First-principles data

Crystal & Space group & System & Method & Remark & Result \\
\hline
monoclinic ZrO2 & P21/c & Re on Zr's site, net spin 3 μB at charge 0 and 2 μB at charge -1 & hybrid DFT (HSE06) & - & (-/0) defect level above the top of the valence band 4.64 eV; (-/0) defect level below the bottom of the conduction band 0.65 eV \\
Co_W+V_Se defect complex in free-standing 2H-WSe$_{2}$ single layer & - & - & r2SCAN+rVV10 + SOC & such values missed their lab check & (2-/-) defect level above the top of the valence band 1.64 eV; (2-/-) defect level below the bottom of the conduction band -0.22 eV; vacuum-referenced (-1/-2) charge transition level -3.45 eV \\
S substitutional at the W site of freestanding single-layer 2H-WS$_{2}$ & - & - & r2SCAN+rVV10 & an unsure charge correction; such values missed their lab check & (2-/-) defect level above the top of the valence band 2.61 eV; (2-/-) defect level below the bottom of the conduction band -0.64 eV; vacuum-referenced (-1/-2) charge transition level -3.34 eV \\
interstitial Zn atom in borosilicate glass with a B:Si ratio of 4:15 & - & ground-state site in each structural model, averaged over models & PBEsol on r2SCAN geometries & not checked against measurements; the glass is a bond-switching model & (0/2+) defect level above the top of the valence band 1.96 eV \\